In the lab, Bi2O3 (P21/c) shows a band gap of 2.8 eV (approximate). Within HSE, Bi2O3 (R-3c) is found to have a calculated VBM–CBM gap of 3.26 eV.
stannite-type Cu2CdGeTe4 (P = 0.5 GPa) was studied in GGA-PBEsol, where its atomic volume equals 27.7 A^3/atom.